Calculated properties

compound	case	theory	remark	result
IrCl3* ⟶ IrCl2* + Cl* on a 7.6 nm⁻² Si-precovered, Si-terminated IrSi(011) surface (b < a < c)	cell cross-section 1.57 nm^2	rev-vdW-DF2	this method missed its lab check on clean surfaces' barriers; no saddle, as the path falls straight to the products	highest energy on the proposed pathway, relative to the vapor-phase reactant -6.32 eV
O3(ads) → O2(ads) + O(ads) on Ru(0001) at a PF3 precoverage of 2.9 nm⁻²	cell cross-section 1.02 nm^2	rev-vdW-DF2	this method missed its lab check on clean surfaces' barriers; no saddle was found on the path	highest energy on the proposed pathway, relative to the vapor-phase reactant -0.08 eV
reaction Rh(Me-amd)(CO)2* → Rh(CO)2* + Me-amd* on Rh(111) precovered with 5.1 C2H5 per nm²	1.57 nm² cell, Me-amd: N,N'-dimethylacetamidinate	optB88-vdW//rev-vdW-DF2	the same calculation in rev-vdW-DF2 missed its lab check on clean surfaces' barriers; any barrier to entering the layer is left out; no saddle, and the path may rise further	highest energy on the proposed pathway, relative to the vapor-phase reactant -0.16 eV
SiH3Cl* → SiH3* + Cl* on the Ni-terminated (100) surface of δ-Ni2Si (b < a < c setting) with 5.7 CO/nm² preadsorbed	cell cross-section 1.05 nm^2	r2SCAN+rVV10//rev-vdW-DF2	the same calculation in rev-vdW-DF2 missed its lab check on clean surfaces' barriers; the barrier may be too high, as the path starts above the reactants' lowest state; the layer rearranges into a higher form than its reference, and a lower one may exist; no saddle was found on the path	highest energy on the proposed pathway, relative to the vapor-phase reactant -0.72 eV; ΔE_max of the proposed path (covered − clean surface, gas-phase reference) 0.78 eV
SiHI3* → SiI3* + H* on the Ni/Si-terminated NiSi(010) surface (lattice parameters b < a < c)	-	optB88-vdW//rev-vdW-DF2	the same calculation in rev-vdW-DF2 missed its lab check; no saddle was found on the path; a reactant or product has no intact minimum	highest energy on the proposed pathway, relative to the vapor-phase reactant -2.12 eV
elimination of one CH3CH(CH2)CH3 ligand from surface-bound Al(CH3CH(CH2)CH3)2(ethylcyclopentadienyl), leaving Al(CH3CH(CH2)CH3)(ethylcyclopentadienyl)* and CH3CH(CH2)CH3* on the Al-terminated (100) face of NiAl	-	RPBE//rev-vdW-DF2	no saddle was found on the path	highest energy on the proposed pathway, relative to the vapor-phase reactant -0.46 eV
reaction Co(tmeda)Cl2* → Co(tmeda)Cl* + Cl* on Co/Si-terminated CoSi(100) precovered with 2.6 N(CH3)2 per nm²	1.56 nm² cell, tmeda: tetramethylethylenediamine	RPBE//rev-vdW-DF2	any barrier to entering the layer is left out; no saddle was found on the path; the top lies below the separated reactants or products	highest energy on the proposed pathway, relative to the vapor-phase reactant 0.67 eV
reaction Al(CH3CH(CH2)CH3)I2* → Al(CH3CH(CH2)CH3)I* + I* on Al-terminated D023-ZrAl3(110)	-	r2SCAN+rVV10//rev-vdW-DF2	the same calculation in rev-vdW-DF2 missed its lab check; no saddle was found on the path; a reactant or product has no intact minimum	highest energy on the proposed pathway, relative to the vapor-phase reactant -2.35 eV